Relaxed structures from a DFT study of P on Si's site next to interstitial C in SiC (P63mc)

They can include metastable forms and reference structures, such as a clean host or a free molecule. Learned potentials proposed many of the starting structures, and made any amorphous part.

A periodic cell (C201PSi199, charge -1), relaxed in HSE06:
401
Lattice="15.3638 0 0 -7.6819 13.3055 0 0 0 20.1123" pbc="T T T"
Si -0.001 0.005 -0.001
Si 3.073 0.005 -0.001
Si 6.147 0.004 0.001
Si 9.218 0 -0.001
Si 12.289 0.004 0.001
Si -1.539 2.664 0.001
Si 1.536 2.664 0.002
Si 4.611 2.664 0.001
Si -0.001 5.325 0
Si 3.074 5.325 0
Si 1.536 7.984 -0.001
Si 0 10.645 0
Si 3.072 10.645 0
C -0.001 0.01 1.884
C 3.074 0.01 1.884
C 6.149 0.007 1.888
C 9.218 0 1.885
C 12.288 0.007 1.888
C -1.541 2.667 1.888
C 1.536 2.667 1.888
C 4.613 2.667 1.888
C 7.685 2.665 1.883
C 10.751 2.665 1.883
C -3.076 5.328 1.884
C -0.002 5.326 1.886
C 3.074 5.326 1.886
C 6.149 5.328 1.884
C 9.218 5.337 1.883
C -4.602 8.002 1.863
C -1.538 7.988 1.883
C 1.536 7.985 1.885
C 4.61 7.988 1.883
C 7.674 8.002 1.863
C 0 10.646 1.886
C 3.072 10.646 1.886
C -6.146 10.658 1.875
C -3.069 10.655 1.879
C 6.142 10.655 1.879
Si -0.003 1.783 2.518
Si 3.076 1.783 2.518
Si 6.151 1.782 2.52
Si 9.218 1.774 2.511
Si 12.285 1.782 2.52
Si -1.541 4.442 2.517
Si 1.536 4.442 2.516
Si 4.613 4.442 2.517
Si 7.685 4.439 2.514
Si 10.752 4.439 2.514
Si -3.078 7.105 2.512
Si -0.002 7.101 2.515
Si 3.075 7.101 2.515
Si 6.151 7.105 2.512
Si 9.218 7.134 2.482
Si -4.608 9.773 2.505
Si -1.539 9.762 2.514
Si 1.536 9.759 2.516
Si 4.611 9.762 2.514
Si 7.681 9.774 2.505
Si -6.146 12.43 2.512
Si -3.072 12.427 2.512
Si 0 12.419 2.516
Si 3.073 12.419 2.516
Si 6.144 12.427 2.512
C 9.218 7.173 4.34
C -0.006 1.789 4.411
C 3.079 1.789 4.411
C 6.158 1.782 4.418
C 9.218 1.759 4.403
C 12.278 1.782 4.418
C -1.545 4.443 4.406
C 1.536 4.444 4.407
C 4.618 4.443 4.406
C 7.694 4.434 4.408
C 10.742 4.434 4.408
C -3.082 7.106 4.402
C -0.004 7.101 4.406
C 3.076 7.101 4.406
C 6.155 7.106 4.402
C -4.606 9.79 4.39
C -1.54 9.762 4.405
C 1.536 9.757 4.408
C 4.613 9.762 4.405
C 7.679 9.79 4.39
C -6.146 12.441 4.402
C -3.071 12.434 4.401
C -0.001 12.414 4.409
C 3.074 12.414 4.409
C 6.144 12.434 4.401
Si -0.002 0.015 5.028
Si 3.075 0.015 5.028
Si 6.147 0.002 5.029
Si 12.289 0.002 5.029
Si 1.536 2.672 5.031
Si 4.622 2.673 5.037
Si 7.707 2.657 5.033
Si 10.729 2.657 5.033
Si 13.815 2.673 5.037
Si -0.006 5.326 5.028
Si 3.079 5.326 5.028
Si 6.162 5.33 5.03
Si 12.274 5.33 5.03
Si 9.218 5.411 4.954
Si -4.609 8.022 5.023
Si -1.544 7.986 5.03
Si 1.536 7.982 5.029
Si 4.617 7.986 5.03
Si 7.682 8.022 5.023
Si -0.003 10.639 5.031
Si 3.075 10.639 5.031
Si -6.146 10.667 5.022
Si -3.073 10.662 5.026
Si 6.145 10.662 5.026
Si 1.536 13.291 5.035
C 9.218 5.793 6.708
C -0.004 0.02 6.913
C 3.076 0.02 6.913
C 7.72 2.558 6.94
C 10.717 2.558 6.94
C 1.536 2.672 6.916
C 4.646 2.67 6.923
C 13.79 2.67 6.923
C -0.009 5.322 6.913
C 3.082 5.322 6.913
C 6.175 5.323 6.906
C 12.261 5.323 6.906
C -1.541 7.984 6.914
C 1.536 7.975 6.914
C 4.613 7.984 6.914
C -4.567 8.101 6.897
C 7.64 8.101 6.897
C -0.004 10.627 6.917
C 3.077 10.627 6.917
C -6.146 10.684 6.907
C -3.063 10.678 6.908
C 6.135 10.678 6.908
C -1.547 13.283 6.911
C 1.536 13.255 6.925
C 4.62 13.283 6.911
Si 1.536 0.898 7.542
Si 4.617 0.892 7.546
Si 13.819 0.892 7.546
Si -0.017 3.55 7.544
Si 3.089 3.55 7.544
Si -1.555 6.205 7.541
Si 1.536 6.202 7.542
Si 4.628 6.205 7.541
Si 7.662 6.322 7.513
Si 10.774 6.322 7.513
Si -3.058 8.919 7.542
Si -0.003 8.855 7.544
Si 3.076 8.855 7.544
Si 6.131 8.919 7.542
Si 9.218 8.91 7.534
Si -1.538 11.524 7.547
Si 1.536 11.493 7.549
Si 4.61 11.524 7.547
Si -4.605 11.55 7.54
Si 7.678 11.55 7.54
Si 7.666 0.796 7.559
Si 10.771 0.796 7.559
Si 6.207 3.557 7.568
Si 12.229 3.557 7.568
P 9.218 3.213 7.722
C 9.218 4.833 7.789
C 7.659 0.811 9.447
C 10.778 0.811 9.447
C 1.536 0.889 9.435
C 4.613 0.882 9.439
C 13.824 0.882 9.439
C -0.006 3.543 9.435
C 3.079 3.543 9.435
C -1.539 6.199 9.431
C 1.536 6.198 9.434
C 4.611 6.199 9.431
C 7.642 6.277 9.409
C 10.794 6.277 9.408
C -3.066 8.885 9.434
C -0.001 8.854 9.435
C 3.073 8.854 9.435
C 6.138 8.885 9.434
C 9.218 8.888 9.432
C -4.607 11.538 9.434
C -1.541 11.51 9.438
C 1.536 11.499 9.44
C 4.614 11.51 9.438
C 7.68 11.538 9.434
C 9.218 3.253 9.538
C 6.174 3.535 9.452
C 12.262 3.535 9.452
Si 9.218 5.229 9.673
Si 6.172 5.335 10.045
Si 12.265 5.335 10.045
Si 0 0.001 10.056
Si 3.072 0.001 10.056
Si 7.645 2.56 10.122
Si 10.791 2.56 10.122
Si 1.536 2.661 10.054
Si 4.619 2.659 10.057
Si 13.817 2.659 10.057
Si -0.006 5.318 10.053
Si 3.078 5.318 10.053
Si -4.607 7.998 10.057
Si -1.545 7.976 10.051
Si 1.536 7.971 10.055
Si 4.617 7.976 10.051
Si 7.68 7.998 10.057
Si -6.146 10.649 10.052
Si -3.077 10.639 10.059
Si -0.004 10.624 10.059
Si 3.077 10.624 10.059
Si 6.149 10.639 10.059
Si -1.553 13.268 10.067
Si 1.536 13.267 10.067
Si 4.625 13.268 10.067
C 9.218 5.287 11.848
C 1.536 2.659 11.941
C 4.61 2.654 11.945
C 13.826 2.654 11.945
C -0.002 5.316 11.94
C 3.075 5.316 11.94
C 6.152 5.316 11.934
C 12.285 5.316 11.934
C -1.54 7.975 11.94
C 1.536 7.974 11.942
C 4.612 7.975 11.94
C 7.685 7.985 11.942
C 10.751 7.985 11.942
C -6.146 10.646 11.942
C -3.078 10.639 11.947
C -0.003 10.632 11.946
C 3.075 10.632 11.946
C 6.151 10.639 11.947
C -7.681 13.304 11.945
C -4.61 13.304 11.945
C 7.666 2.626 11.983
C 10.77 2.626 11.983
C -1.545 13.29 11.954
C 1.536 13.286 11.952
C 4.617 13.29 11.954
Si 7.708 4.434 12.534
Si 10.729 4.434 12.534
Si 9.218 7.047 12.517
Si 0.001 1.772 12.57
Si 3.072 1.772 12.57
Si 6.134 1.758 12.592
Si 9.218 1.755 12.586
Si 12.303 1.758 12.592
Si -1.546 4.432 12.564
Si 1.536 4.433 12.568
Si 4.618 4.432 12.564
Si -3.082 7.088 12.561
Si -0.004 7.09 12.567
Si 3.076 7.09 12.567
Si 6.155 7.088 12.561
Si -4.616 9.748 12.571
Si -1.542 9.748 12.57
Si 1.536 9.747 12.571
Si 4.615 9.748 12.57
Si 7.688 9.748 12.571
Si -6.146 12.416 12.571
Si -3.079 12.408 12.577
Si -0.004 12.405 12.576
Si 3.077 12.405 12.576
Si 6.152 12.408 12.577
C 7.683 4.427 14.448
C 10.753 4.427 14.448
C 9.218 7.083 14.437
C 0.001 1.772 14.464
C 3.071 1.772 14.464
C 6.138 1.764 14.478
C 9.218 1.762 14.474
C 12.299 1.764 14.478
C -1.538 4.431 14.46
C 1.536 4.433 14.462
C 4.61 4.431 14.46
C -3.074 7.091 14.456
C -0.001 7.092 14.461
C 3.073 7.092 14.461
C 6.146 7.091 14.457
C -4.612 9.754 14.464
C -1.539 9.752 14.463
C 1.536 9.752 14.464
C 4.611 9.752 14.463
C 7.684 9.754 14.464
C -6.146 12.417 14.464
C -3.077 12.413 14.468
C -0.002 12.411 14.468
C 3.075 12.411 14.468
C 6.149 12.413 14.468
Si -1.534 2.659 15.087
Si 1.536 2.66 15.083
Si 4.607 2.659 15.087
Si 7.681 2.659 15.079
Si 10.756 2.659 15.079
Si -0.002 5.318 15.08
Si 3.075 5.318 15.08
Si 6.152 5.316 15.073
Si 9.218 5.315 15.066
Si 12.284 5.316 15.073
Si -1.54 7.977 15.079
Si 1.536 7.977 15.081
Si 4.613 7.977 15.079
Si 7.689 7.973 15.068
Si 10.748 7.973 15.068
Si -3.076 10.638 15.083
Si -0.002 10.637 15.084
Si 3.074 10.637 15.084
Si 6.149 10.639 15.083
Si 9.218 10.642 15.082
Si -7.681 13.304 15.085
Si -4.611 13.304 15.085
Si -1.54 13.298 15.09
Si 1.536 13.298 15.089
Si 4.612 13.298 15.09
C 0 0.001 16.971
C 3.073 0.001 16.971
C -1.535 2.661 16.973
C 1.536 2.662 16.971
C 4.608 2.661 16.973
C 7.682 2.66 16.969
C 10.755 2.66 16.969
C -0.001 5.321 16.969
C 3.073 5.321 16.969
C 6.147 5.32 16.964
C 9.218 5.32 16.961
C 12.29 5.32 16.964
C -1.537 7.98 16.966
C 1.536 7.98 16.969
C 4.609 7.98 16.966
C 7.683 7.981 16.96
C 10.753 7.981 16.96
C -6.146 10.646 16.968
C -3.073 10.644 16.969
C 0 10.641 16.971
C 3.073 10.641 16.971
C 6.145 10.644 16.969
C -1.537 13.302 16.975
C 1.536 13.301 16.974
C 4.609 13.302 16.975
Si 1.536 0.888 17.6
Si 4.61 0.887 17.6
Si 7.682 0.887 17.598
Si 10.754 0.887 17.598
Si 13.827 0.887 17.6
Si 0 3.548 17.6
Si 3.073 3.548 17.6
Si 6.147 3.549 17.597
Si 9.218 3.549 17.594
Si 12.29 3.549 17.597
Si -1.539 6.207 17.594
Si 1.536 6.207 17.597
Si 4.612 6.207 17.594
Si 7.684 6.208 17.59
Si 10.753 6.208 17.59
Si -3.074 8.869 17.59
Si -0.001 8.867 17.597
Si 3.073 8.867 17.597
Si 6.146 8.869 17.59
Si 9.218 8.87 17.589
Si -4.609 11.532 17.596
Si -1.536 11.529 17.599
Si 1.536 11.528 17.6
Si 4.609 11.529 17.599
Si 7.682 11.532 17.596
C 1.536 0.891 19.491
C 4.611 0.89 19.492
C 7.683 0.889 19.49
C 10.753 0.889 19.49
C 13.826 0.89 19.492
C -0.001 3.55 19.493
C 3.073 3.55 19.493
C 6.147 3.551 19.49
C 9.218 3.552 19.488
C 12.29 3.551 19.49
C -1.537 6.211 19.488
C 1.536 6.21 19.49
C 4.61 6.211 19.488
C 7.682 6.213 19.483
C 10.755 6.213 19.483
C -3.069 8.875 19.48
C 0 8.871 19.489
C 3.072 8.871 19.489
C 6.142 8.875 19.48
C 9.218 8.876 19.48
C -4.608 11.537 19.487
C -1.534 11.534 19.491
C 1.536 11.531 19.491
C 4.607 11.534 19.491
C 7.68 11.537 19.487
Si 7.683 2.664 20.11
Si 10.753 2.664 20.11
Si -3.076 5.326 20.11
Si 6.148 5.326 20.11
Si 9.218 5.328 20.108
Si -4.606 7.991 20.098
Si -1.538 7.985 20.109
Si 4.61 7.985 20.109
Si 7.678 7.991 20.098
Si -6.146 10.65 20.105
Si -3.071 10.648 20.107
Si 6.144 10.648 20.107

A periodic cell (C201PSi199, charge +1, net moment 2 μB), relaxed in DD-r2SCAN (15.1% exact exchange):
401
Lattice="15.3472 0 0 -7.6736 13.291 0 0 0 20.0951" pbc="T T T"
Si 3.069 0.001 -0.001
Si 6.138 0.003 0.001
Si 9.208 0.003 0.001
Si 12.278 0.001 -0.001
Si 4.604 2.661 -0.001
Si 7.673 2.661 0.003
Si 10.742 2.661 -0.001
Si 6.139 5.319 -0.002
Si 9.207 5.319 -0.002
Si 7.673 7.976 -0.002
Si -6.14 10.633 0
Si 6.139 10.633 0
C -0.001 0.002 1.88
C 3.067 0.006 1.885
C 6.138 0.007 1.886
C 9.209 0.007 1.886
C 12.279 0.006 1.885
C -1.535 2.663 1.875
C 1.534 2.663 1.875
C 4.603 2.664 1.884
C 7.673 2.663 1.888
C 10.743 2.664 1.884
C -3.074 5.325 1.873
C -0.001 5.328 1.87
C 3.073 5.325 1.873
C 6.139 5.322 1.884
C 9.207 5.322 1.884
C -4.606 7.981 1.881
C -1.541 7.987 1.869
C 1.539 7.987 1.869
C 4.605 7.981 1.881
C 7.673 7.979 1.884
C -6.14 10.637 1.885
C -3.072 10.641 1.881
C -0.001 10.642 1.879
C 3.071 10.641 1.881
C 6.139 10.637 1.885
Si -0.001 1.774 2.492
Si 3.07 1.778 2.503
Si 6.138 1.779 2.513
Si 9.208 1.779 2.513
Si 12.276 1.778 2.503
Si -1.54 4.439 2.483
Si 1.539 4.439 2.483
Si 4.605 4.437 2.507
Si 7.673 4.436 2.511
Si 10.742 4.437 2.507
Si -3.071 7.097 2.501
Si -0.001 7.113 2.477
Si 3.07 7.097 2.501
Si 6.139 7.094 2.51
Si 9.208 7.094 2.51
Si -4.605 9.753 2.509
Si -1.536 9.759 2.502
Si 1.535 9.759 2.502
Si 4.604 9.753 2.509
Si 7.673 9.751 2.512
Si -6.14 12.409 2.51
Si -3.071 12.412 2.51
Si -0.001 12.414 2.51
Si 3.07 12.412 2.51
Si 6.139 12.409 2.51
C -0.001 1.776 4.385
C 3.066 1.783 4.401
C 6.135 1.784 4.407
C 9.211 1.784 4.407
C 12.28 1.783 4.401
C -1.537 4.445 4.372
C 1.536 4.445 4.372
C 4.602 4.439 4.4
C 7.673 4.438 4.403
C 10.744 4.439 4.4
C -3.068 7.099 4.395
C -0.001 7.133 4.356
C 3.067 7.099 4.395
C 6.138 7.095 4.401
C 9.208 7.095 4.401
C -4.605 9.755 4.401
C -1.537 9.767 4.392
C 1.536 9.767 4.392
C 4.604 9.755 4.401
C 7.673 9.753 4.403
C -6.141 12.412 4.404
C -3.073 12.419 4.402
C -0.001 12.42 4.401
C 3.072 12.419 4.402
C 6.14 12.412 4.404
Si -0.001 5.369 4.909
Si -0.001 0.004 5.02
Si 3.066 0.009 5.021
Si 6.137 0.011 5.023
Si 9.209 0.011 5.023
Si 12.28 0.009 5.021
Si -1.532 2.67 4.972
Si 1.531 2.67 4.972
Si 4.6 2.67 5.024
Si 7.673 2.668 5.024
Si 10.746 2.67 5.024
Si -3.071 5.327 5.01
Si 3.07 5.327 5.01
Si 6.139 5.324 5.021
Si 9.207 5.324 5.021
Si -4.605 7.983 5.019
Si -1.537 7.999 5
Si 1.536 7.999 5
Si 4.604 7.983 5.019
Si 7.673 7.98 5.022
Si -6.14 10.638 5.022
Si -3.072 10.647 5.017
Si -0.001 10.649 5.016
Si 3.071 10.647 5.017
Si 6.139 10.638 5.022
C -0.001 5.376 6.767
C -0.001 0.006 6.915
C 3.058 0.025 6.906
C 6.135 0.013 6.908
C 9.211 0.013 6.908
C 12.289 0.025 6.906
C -1.476 2.707 6.886
C 1.475 2.707 6.886
C 4.579 2.669 6.914
C 7.673 2.666 6.91
C 10.767 2.669 6.914
C -3.066 5.324 6.904
C 3.065 5.324 6.904
C 6.136 5.321 6.907
C 9.21 5.321 6.907
C -4.602 7.98 6.905
C -1.532 8 6.885
C 1.531 8 6.885
C 4.601 7.98 6.905
C 7.673 7.977 6.907
C -6.139 10.638 6.908
C 6.138 10.638 6.908
C -3.072 10.65 6.901
C -0.001 10.651 6.901
C 3.071 10.65 6.901
P -0.001 3.676 7.303
Si 4.6 0.894 7.54
Si 7.673 0.894 7.538
Si 10.747 0.894 7.54
Si 6.132 3.551 7.538
Si 9.214 3.551 7.538
Si -1.553 6.243 7.506
Si 1.552 6.243 7.506
Si 4.606 6.21 7.536
Si 7.673 6.205 7.536
Si 10.74 6.21 7.536
Si -3.074 8.879 7.528
Si -0.001 8.884 7.527
Si 3.073 8.879 7.528
Si 6.138 8.862 7.536
Si 9.208 8.862 7.536
Si -4.608 11.528 7.537
Si -1.537 11.532 7.534
Si 1.535 11.532 7.534
Si 4.607 11.528 7.537
Si 7.673 11.513 7.541
Si 1.519 0.887 7.553
Si 13.827 0.887 7.553
Si 3.05 3.563 7.552
Si 12.296 3.563 7.552
C -0.001 4.046 8.959
C 1.576 0.787 9.436
C 13.77 0.787 9.436
C 4.606 0.88 9.431
C 7.673 0.888 9.428
C 10.74 0.88 9.431
C 3.037 3.524 9.447
C 6.134 3.542 9.428
C 9.212 3.542 9.428
C 12.309 3.524 9.447
C 4.597 6.193 9.424
C 7.673 6.195 9.426
C 10.749 6.193 9.424
C -1.573 6.287 9.399
C 1.572 6.287 9.399
C 6.137 8.847 9.425
C 9.209 8.847 9.425
C -3.081 8.879 9.418
C -0.001 8.883 9.419
C 3.08 8.879 9.418
C -4.595 11.491 9.426
C -1.536 11.525 9.425
C 1.535 11.525 9.425
C 4.594 11.491 9.426
C 7.673 11.491 9.429
C 0 2.982 9.802
Si 6.136 5.314 10.05
Si 9.21 5.314 10.05
Si -0.001 5.536 9.998
Si -4.602 7.97 10.046
Si -1.553 8.028 10.043
Si 1.552 8.028 10.043
Si 4.601 7.97 10.046
Si 7.673 7.966 10.048
Si -3.066 10.631 10.049
Si -0.001 10.647 10.047
Si 3.065 10.631 10.049
Si 6.143 0.001 10.053
Si 9.203 0.001 10.053
Si 4.61 2.65 10.059
Si 7.673 2.656 10.051
Si 10.736 2.65 10.059
Si -3.057 5.318 10.051
Si 3.056 5.318 10.051
Si 6.134 10.614 10.05
Si 9.212 10.614 10.05
Si -4.57 13.235 10.059
Si 4.569 13.235 10.059
Si 7.673 13.247 10.061
Si 1.666 2.473 10.189
Si 13.68 2.473 10.189
C 4.609 2.648 11.942
C 10.737 2.648 11.942
C 7.673 2.655 11.933
C -3.067 5.309 11.928
C -0.001 5.288 11.872
C 3.066 5.309 11.928
C 6.137 5.311 11.932
C 9.209 5.311 11.932
C -1.534 7.973 11.925
C 1.533 7.973 11.925
C 4.601 7.967 11.928
C 7.673 7.967 11.931
C 10.745 7.967 11.928
C -3.065 10.623 11.933
C -0.001 10.631 11.932
C 3.064 10.623 11.933
C 6.136 10.622 11.933
C 9.21 10.622 11.933
C -4.591 13.27 11.945
C -1.533 13.286 11.936
C 1.532 13.286 11.936
C 4.59 13.27 11.945
C 7.673 13.274 11.941
C 1.581 2.605 12.029
C 13.765 2.605 12.029
Si -0.001 7.08 12.548
Si -0.001 1.742 12.601
Si 3.108 1.738 12.619
Si 12.238 1.738 12.619
Si 6.145 1.766 12.568
Si 9.201 1.766 12.568
Si -1.543 4.41 12.552
Si 1.542 4.41 12.552
Si 4.605 4.423 12.564
Si 7.673 4.426 12.563
Si 10.741 4.423 12.564
Si -3.068 7.084 12.558
Si 3.067 7.084 12.558
Si 6.138 7.083 12.56
Si 9.209 7.083 12.56
Si -4.601 9.738 12.562
Si -1.532 9.743 12.564
Si 1.53 9.743 12.564
Si 4.6 9.738 12.562
Si 7.673 9.738 12.562
Si -6.133 12.39 12.57
Si -3.06 12.389 12.572
Si -0.001 12.4 12.566
Si 3.059 12.389 12.572
Si 6.132 12.39 12.57
C -1.532 4.422 14.443
C 1.531 4.422 14.443
C -3.069 7.082 14.446
C -0.001 7.075 14.437
C 3.068 7.082 14.446
C 6.138 7.083 14.449
C 9.208 7.083 14.449
C -0.001 1.757 14.476
C 3.087 1.754 14.489
C 6.142 1.767 14.456
C 9.204 1.767 14.456
C 12.259 1.754 14.489
C 4.603 4.423 14.452
C 7.673 4.426 14.451
C 10.743 4.423 14.452
C -4.603 9.74 14.451
C -1.533 9.74 14.451
C 1.532 9.74 14.451
C 4.602 9.74 14.451
C 7.673 9.741 14.451
C -6.136 12.397 14.458
C -3.064 12.395 14.458
C -0.001 12.399 14.454
C 3.063 12.395 14.458
C 6.135 12.397 14.458
Si 1.539 2.648 15.079
Si 13.807 2.648 15.079
Si 4.613 2.653 15.088
Si 7.673 2.655 15.077
Si 10.733 2.653 15.088
Si -0.001 5.307 15.068
Si 3.067 5.31 15.068
Si 6.138 5.312 15.072
Si 9.208 5.312 15.072
Si 12.279 5.31 15.068
Si -1.534 7.967 15.066
Si 1.533 7.967 15.066
Si 4.603 7.969 15.07
Si 7.673 7.969 15.071
Si 10.743 7.969 15.07
Si -3.067 10.624 15.075
Si -0.001 10.628 15.074
Si 3.066 10.624 15.075
Si 6.137 10.624 15.075
Si 9.209 10.624 15.075
Si -4.598 13.275 15.09
Si -1.533 13.286 15.078
Si 1.532 13.286 15.078
Si 4.597 13.275 15.09
Si 7.673 13.277 15.085
C -1.534 7.971 16.949
C 1.533 7.971 16.949
C 1.536 2.655 16.959
C 4.608 2.657 16.966
C 7.673 2.657 16.96
C 10.738 2.657 16.966
C 13.81 2.655 16.959
C -0.001 5.313 16.95
C 3.069 5.313 16.951
C 6.139 5.314 16.955
C 9.207 5.314 16.955
C 12.277 5.313 16.951
C 4.603 7.971 16.953
C 7.673 7.971 16.955
C 10.743 7.971 16.953
C -3.069 10.629 16.957
C -0.001 10.631 16.956
C 3.068 10.629 16.957
C 6.138 10.628 16.957
C 9.208 10.628 16.957
C -4.603 13.283 16.967
C -1.534 13.289 16.96
C 1.533 13.289 16.96
C 4.602 13.283 16.967
C 7.673 13.284 16.963
Si 1.535 0.881 17.586
Si 4.605 0.884 17.589
Si 7.673 0.886 17.588
Si 10.741 0.884 17.589
Si 13.811 0.881 17.586
Si -0.001 3.542 17.581
Si 3.071 3.543 17.584
Si 6.141 3.544 17.589
Si 9.205 3.544 17.589
Si 12.275 3.543 17.584
Si -1.535 6.2 17.577
Si 1.534 6.2 17.577
Si 4.604 6.201 17.58
Si 7.673 6.201 17.583
Si 10.742 6.201 17.58
Si -3.07 8.858 17.579
Si -0.001 8.859 17.578
Si 3.069 8.858 17.579
Si 6.138 8.857 17.583
Si 9.208 8.857 17.583
Si -4.605 11.513 17.589
Si -1.535 11.517 17.585
Si 1.534 11.517 17.585
Si 4.604 11.513 17.589
Si 7.673 11.513 17.587
C 1.534 0.886 19.474
C 4.604 0.888 19.478
C 7.673 0.889 19.478
C 10.743 0.888 19.478
C 13.812 0.886 19.474
C -0.001 3.546 19.47
C 3.07 3.547 19.473
C 6.14 3.547 19.478
C 9.206 3.547 19.478
C 12.276 3.547 19.473
C -1.536 6.205 19.466
C 1.535 6.205 19.466
C 4.605 6.205 19.47
C 7.673 6.204 19.474
C 10.741 6.205 19.47
C -3.072 8.863 19.468
C -0.001 8.864 19.468
C 3.071 8.863 19.468
C 6.139 8.861 19.473
C 9.207 8.861 19.473
C -4.606 11.519 19.477
C -1.536 11.522 19.474
C 1.535 11.522 19.474
C 4.605 11.519 19.477
C 7.673 11.518 19.476
Si -0.001 -0.001 20.091
Si -1.536 2.66 20.085
Si 1.535 2.66 20.085
Si -3.072 5.321 20.085
Si -0.001 5.321 20.081
Si 3.071 5.321 20.085
Si -4.605 7.977 20.09
Si -1.538 7.98 20.082
Si 1.537 7.98 20.082
Si 4.604 7.977 20.09
Si -3.071 10.635 20.092
Si -0.001 10.636 20.09
Si 3.07 10.635 20.092
